Computed values

With PBE0-D3(BJ)/SMD//B3LYP-D4, we obtain for Si-N bond breaking in silicon nitride (modeled by the cluster Si(NH2)3-NHSiH3) by an aqueous HF/HOAc etchant (explicit solvation by 3 extra waters, 1 molar etchant in preassociated form, associative channel) (remark: this method missed its lab check) a Gibbs free energy of association of the separated reactants into the reactant complex at 25 °C of -18.1 kJ mol⁻¹, a Gibbs free energy of the first transition state (Si-F bond formation) relative to the separated reactants at 25 °C of 1.8 kJ mol⁻¹, a Gibbs energy change from the separated reactants to the first intermediate (adduct) at 25 °C of -56.3 kJ mol⁻¹, a Gibbs free energy of the second transition state (H transfer) relative to the separated reactants at 25 °C of -41.1 kJ mol⁻¹, a second-intermediate free energy referenced to the free reactants (adduct, 25 °C) of -49.4 kJ mol⁻¹ and a Gibbs energy ΔG of the Si–N bond-breaking transition state TS3 at 25 °C referenced to infinitely separated reactants of -25.1 kJ mol⁻¹.
With transition-state theory on ωB97M(2)//PBE0-D3(BJ), we obtain for the gas-phase reaction Zr(tBu)(NMe2)3 → ZrH(NMe2)3 + Me2C=CH2 (remark: not checked against measurements) a log10 of the high-pressure-limit rate constant in s⁻¹ at 200 °C of -1.6, a log10 of the high-pressure-limit rate constant in s⁻¹ at 300 °C of 1.0 and a log10 of the high-pressure-limit rate constant in s⁻¹ at 400 °C of 2.8.
Calculations on an O atom (bonded to 3 Ga; 2.84 Å from the defect) at interstitial H (charge -1; as H on metal; nearest metals Ga at 1.6 Å, Zn at 1.7 Å, In at 3.3 Å, Ga at 3.4 Å and In at 3.4 Å) in amorphous InGaZnO4 of low density (5.24 g/cm³) with LAK on r²SCAN geometries (remark: such values missed their lab check; a learned potential made the glass; usually not the lowest form at this charge) yield a NQCC C_Q for ¹⁷O of 4.90 MHz.
Calculations on the reaction Si-H* + MoO2Cl2 → Si-Cl* + MoHO2Cl at a full inhibitor layer of butylphosphonic acid (bound by BuPO3H2 + H* → PC4H10O3* + H2; 5.1 per nm²) on Si(100)-(2×1), with one H on each dimer atom (1.18 nm² cell, gas at 10 Pa) with transition-state theory on r²SCAN+rVV10 (remark: not checked against measurements; a higher saddle may lie on the way; from a constrained structure, not a true saddle; the true top may be higher; with estimated vibrations) yield a log10(ν / s⁻¹) of the reaction out of the adsorbed state at 400 °C of 12.3 and a log10 of the rate constant from the adsorbed state in s⁻¹ at 400 °C of -6.7.
Calculations on CH3CH2CH3* dissociation to CH3CH2CH2* + H* on Si-terminated IrSi(011) (cell axes ordered b < a < c) with optB88-vdW//rev-vdW-DF2 (remark: not checked against measurements) yield a reaction energy for separately adsorbed reactants and products of -0.32 eV.
Calculations on interstitial Cl in amorphous Ga2O3 (at a site where it rests at charge -1 as a chloride ion, with Cl bonded to Ga at 2.31 Å, Ga at 2.35 Å, Fermi level at the conduction band minimum, against ½Cl2) with HISS (remark: a learned potential made the glass; not checked against measurements; one site in one model) yield an E_form, charge state -1 of -2.05 eV.
Calculations on the reaction O-H* + SiH3Me → O-SiH2Me* + H2 (SiH3Me = methylsilane) on amorphous Al2O3 with 7.2 OH per nm² (1.11 nm² cell, gas at 10 Pa) with transition-state theory on r²SCAN+rVV10 (remark: this method missed its lab check on sticking probabilities; a higher saddle may lie on the way; includes a surface proton's move; one patch of a glass that a learned potential made; other bonds change too; the slab has a lower form) yield an Arrhenius activation energy for reaction from the adsorbed state (250 °C) of 0.60 eV, a log10(ν / s⁻¹) of the reaction out of the adsorbed state at 250 °C of 10.5 and a log10 of the rate constant from the adsorbed state in s⁻¹ at 250 °C of 4.7.
With LAK on r²SCAN geometries, we obtain for an In atom (bonded to 5 O; to 6 O without the defect; 2.04 Å from the defect) at an O vacancy (charge +2; the missing O was bonded to 2 In, 1 Ga and 1 Zn; nearest metals In at 2.0 Å, Zn at 2.3 Å, Ga at 2.3 Å, In at 2.7 Å and In at 3.4 Å) in amorphous 4:2:3 indium-gallium-zinc oxide (remark: such values missed their lab check, which had only other elements; a learned potential made the glass; the structure isn't a minimum in HSE06) a quadrupole coupling constant C_Q of ¹¹⁵In of 273 MHz.
With r²SCAN+rVV10, we obtain for trimethylchlorosilane (TMCS) adsorbed on clean W(110) (not dissociated, surface concentration 0.88E14 cm-2) (remark: this method missed its lab check; at best metastable, as a reacted form is lower in r2SCAN+rVV10) an energy of adsorption, negative when adsorption is favorable of -0.79 eV.
Calculations on Zn and Si co-doped wurtzite AlN (8.33% and 8.33% of cation sites, respectively) ((0001) layer biaxially strained by -1%, one Al40Zn4Si4N48 quasirandom cell, no configurational averaging) with r²SCAN+rVV10 yield an average effective coordination number of Al of 3.9, an average bond distance of Al to its bonded neighbors of 1.874 Å, an average effective coordination number of Zn of 4.0, an average bond distance of Zn to its bonded neighbors of 2.000 Å, an average effective coordination number of Si of 4.0 and an average bond distance of Si to its bonded neighbors of 1.772 Å.
Calculations on the ruthenium interstitial (Ru_i) in zinc-blende ZnSe with r²SCAN yield a minimum Ru–Zn interatomic distance in charge state +2 of 2.67 Å, a minimum Ru–Zn interatomic distance in charge state +1 of 2.60 Å and a minimum Ru–Zn interatomic distance in charge state 0 of 2.55 Å.
Calculations on V_OH defect (one H inside an O vacancy) in a-In-Ga-Zn-O with In:Ga:Zn = 1:3:6 (total charge +1, r(Ga–H) = 1.56 Å, r(H···O) = 2.79 Å to the nearest O) with r²SCAN (remark: a learned potential made the glass; this method's wavenumbers just missed their lab check) yield a highest H vibrational frequency in the harmonic approximation of 1879 cm⁻¹ and a net Bader charge of H of -0.39 e.
With PBEsol on HSE06 geometries, we obtain for the nitrogen-nitrogen pair (N_O–N_O) in α-quartz silicon(IV) oxide (charge +1, spin 1/2, about C1 symmetry, nucleus: Si with 3 O at 1.58 to 1.61 Å and 1 N at 1.81 Å, 1.81 Å from the atom with the most spin) a ∫(ρ↑ − ρ↓) dV over the atom's Voronoi cell of 0.007 electrons.
Calculations on an unsupported (110) slab of rutile TiO2 (space group P42/mnm) containing 4 cation layers (ε∥ = -2% (biaxial), no surface passivation) with HSE06 on r²SCAN+rVV10 geometries (remark: not checked against measurements; the k-mesh can miss a band edge) yield an ionisation energy I (mean of top and bottom faces) of 8.65 eV, an E_vac − E_CBM averaged over both faces of 4.91 eV and a computed electronic band gap (counting any surface states) of 3.74 eV.
Calculations on wurtzite ZnO alloyed with Mg at 25% of cation sites, where Mg-containing and Mg-free basal cation planes alternate (stress-free conditions, Zn36Mg12O48 computational cell, 48 formula units reversing polarization by the lowest-barrier unconstrained path located) with r²SCAN (remark: not checked against measurements) yield a ΔEsw (switching barrier) of 56.4 meV per formula unit.
Calculations on the acid dissociation [MoO2(H2O)4]²⁺ ⇌ [MoO2(OH)(H2O)3]⁺ + H⁺ in water with ωB97M-V/SMD//B3LYP-D4 with no outer waters and a literature proton hydration energy (remark: this method missed its lab check; the method's mean absolute error on like measurements is 4.1 log units) yield an acid ionization constant (pK_a) at 25 °C of -13.6 and a ΔrG° at 25 °C of -77.9 kJ mol⁻¹.